Computed values

- aqueous cleavage of the Si-Si bond of SiH(OH)-SiH2 in the ring SiH(OH)(SiH2)5 (a cluster model of amorphous silicon) by HF, 3 additional explicit H₂O, etchant at 1 mol L⁻¹, associative reaction path: ωB97M-V/SMD//B3LYP-D4 (remark: this method missed its lab check) relative electronic energy of the pre-reactive complex (separated reactants set to zero) -38.1 kJ/mol, E_el(TS1) − E_el(separated reactants) for Si–F bond formation with 2 H transfers -1.4 kJ/mol, electronic energy of INT1 (adduct) relative to the isolated reactants -12.3 kJ/mol, ΔE_el(TS2, Si–Si cleavage) vs. separated reactants 23.0 kJ/mol, INT2 electronic energy relative to infinitely separated reactants (bond broken, new substituent on the central atom) 9.7 kJ/mol, electronic energy of TS3 (2 H transfers) relative to the separated reactants 19.1 kJ/mol
- amorphous 5:1:3 indium-gallium-zinc oxide, O atom (bonded to 2 In, 1 Ga and 1 Zn; to 1 In, 1 Ga and 1 Zn without the defect; 3.60 Å from the defect) at an O vacancy holding one H (charge -1; as H on metal; the missing O was bonded to 2 In and 2 Zn; nearest metals Zn at 1.7 Å, Zn at 2.0 Å, In at 2.3 Å, In at 2.4 Å and Ga at 3.5 Å): LAK on r2SCAN geometries (remark: such values missed their lab check; a learned potential made the glass; it may ionize in a larger cell; metals trap two of the electrons, and in HSE06 such forms are almost never as stable as charge +1; the sign means little, as η is near 1) ¹⁷O QCC (C_Q) 3.03 MHz